First-principles data

## SrCoNb2N4 (Cmcm)
r2SCAN meta-GGA results
electric field gradient (EFG) V$_{zz}$ at strontium nuclei: -4.89 ×10²¹ V/m²
EFG asymmetry parameter η at the Sr site: 0.43
magnitude of the Sr quadrupole coupling constant: 36.1 MHz
frequency of the uppermost Sr NQR line: 5.92 MHz
electric field gradient (EFG) V$_{zz}$ at cobalt nuclei: 3.35 ×10²¹ V/m²
EFG asymmetry parameter η at the Co site: 0.65